DFT results

Q: What does DLPNO-CCSD(T)/CBS//B3LYP-D4 plus ωB97M-V/SMD solvation give for the aqueous oxidation of the In-As bond of In(OH)2(H2O)-AsH2 (a cluster model of InAs) by H2O2 (3 further explicit waters, etchant at 1 mol/L, multistep oxidation) (remark: this method missed its lab check; includes the metal's uptake of water; the metal may hold too few waters)?
A: The free energy of the pre-reaction complex with respect to the isolated reactants at 25 °C is -2.0 kJ/mol, the Gibbs energy of the first transition state relative to the separated reactants (As-O forms, O-O breaks and 2 H transfers, 25 °C) is 96.3 kJ/mol, the Gibbs energy of the first intermediate relative to the separated reactants (with the bond whole and no new group other than water on the metal after the oxidant has split, 25 °C) is -238.3 kJ/mol, the Gibbs free energy of TS2 (2 H transfers) relative to the separated reactants at 25 °C is -226.4 kJ/mol, the Gibbs energy of the second intermediate relative to the separated reactants (with the bond whole and no new group other than water on the metal after the oxidant has split, 25 °C) is -262.0 kJ/mol and the G(TS3, In-As breaking) − ΣG(isolated reactants) at 25 °C is -239.7 kJ/mol.

Task: estimate the ωB97M-V/SMD//B3LYP-D4 result for the aqueous cleavage of the Ge-Ge bond of Ge(GeH3)(OH)2-GeH3 (a cluster model of germanium) by OH⁻ with N(CH3)4⁺ (3 further explicit waters, etchant at 1 mol/L, its parts already together, associative path) (remark: this method missed its lab check).
Answer: free energy of the pre-reaction complex with respect to the isolated reactants at 25 °C 0.5 kJ/mol, Gibbs free energy of the first transition state (Ge-O bond formation) relative to the separated reactants at 25 °C 33.3 kJ/mol, relative free energy ΔG of the adduct IM1 at 25 °C (separated reactants taken as zero) 15.7 kJ/mol, Gibbs free energy ΔG at 25 °C of the second transition state, in which the Ge–Ge bond breaks, referenced to infinitely separated reactants 47.1 kJ/mol, second-intermediate free energy referenced to the free reactants (bond broken, entering group bonded to the centre, 25 °C) 33.4 kJ/mol and Gibbs energy ΔG of transition state 3 (hydrogen transfer step) with respect to infinitely separated reactants at 25 °C 63.0 kJ/mol

Task: estimate the ωB97M-V/C-PCM//B3LYP-D4 result for Si–H bond cleavage in Si(OH)F$_{2}$-H by H2O in aqueous solution (pure water, 3 explicit water molecules added, via the associative pathway) (remark: this method missed its lab check).
Answer: free energy of the pre-reaction complex with respect to the isolated reactants at 25 °C 17.1 kJ/mol, Gibbs free energy of the first transition state (Si-O bond formation) relative to the separated reactants at 25 °C 22.2 kJ/mol, Gibbs free energy of the intermediate (adduct) relative to the separated reactants at 25 °C 23.3 kJ/mol, Gibbs free energy of TS2 (Si–H cleavage and 3 H transfers) relative to the separated reactants at 25 °C 84.6 kJ/mol and Gibbs free energy of the product complex relative to the separated reactants at 25 °C -81.3 kJ/mol

Q: What does LC-ωPBE-D3(BJ)/SMD//B3LYP-D4 give for nucleophilic cleavage of the Si–Cl bond in Si(SiH$_{3}$)$_{3}$–Cl (a cluster model for Si following a halogen etch) by the F⁻ anion in aqueous media (1 further explicit water, etchant at 1 mol/L, associative path) (remark: this method missed its lab check; with so few waters the separated reactants lie too high, so the etchant seems too reactive)?
A: The free energy of the pre-reaction complex with respect to the isolated reactants at 25 °C is 26.7 kJ/mol, the Gibbs free energy of the intermediate (adduct) relative to the separated reactants at 25 °C is -52.0 kJ/mol and the Gibbs free energy of the product complex relative to the separated reactants at 25 °C is -58.1 kJ/mol.